With DFT-r2SCAN, we obtain for Ba2ZnIn3 (Cm) an electronic density of states at the Fermi level N(E$_{F}$) of 0.43 per eV per atom.
Calculations on V2IrPt5 (Amm2) with DFT-r2SCAN yield an electronic density of states at the Fermi level N(E$_{F}$) of 0.98 per eV per atom.
With DFT-r2SCAN, we obtain for Sr$_{3}$Ni$_{4}$Al$_{2}$ (C2/m, monoclinic) an electronic density of states at the Fermi level N(E$_{F}$) of 0.58 per eV per atom.
With DFT-r2SCAN, we obtain for WSb$_{2}$S (C2/m, monoclinic) an electronic density of states at the Fermi level N(E$_{F}$) of 0.15 per eV per atom.
With DFT-r2SCAN, we obtain for Hf$_{4}$Fe$_{3}$Al$_{16}$ (P4/mmm, tetragonal) an electronic density of states at the Fermi level N(E$_{F}$) of 0.30 per eV per atom.
Calculations on Pd7Ag3 (C2/m) with DFT-r2SCAN yield an electronic density of states at the Fermi level N(E$_{F}$) of 0.91 per eV per atom.
With DFT-r2SCAN, we obtain for AgPd$_{3}$S$_{4}$ (P4$_{2}$/m, tetragonal) an electronic density of states at the Fermi level N(E$_{F}$) of 0.27 per eV per atom.
Calculations on YGaGe (P3m1, trigonal) with DFT-r2SCAN yield an electronic density of states at the Fermi level N(E$_{F}$) of 0.13 per eV per atom.
Calculations on beta-TiFeH (Pmma, orthorhombic) with DFT-r2SCAN yield an electronic density of states at the Fermi level N(E$_{F}$) of 0.39 per eV per atom.
Calculations on DyCo6Ge6 (P6/mmm) with DFT-r2SCAN yield an electronic density of states at the Fermi level N(E$_{F}$) of 0.23 per eV per atom.
With DFT-r2SCAN, we obtain for Zn$_{9}$In$_{3}$Ga$_{2}$ (Immm, orthorhombic) an electronic density of states at the Fermi level N(E$_{F}$) of 0.32 per eV per atom.
Calculations on YGe2 (Cmcm) with DFT-r2SCAN yield an electronic density of states at the Fermi level N(E$_{F}$) of 0.43 per eV per atom.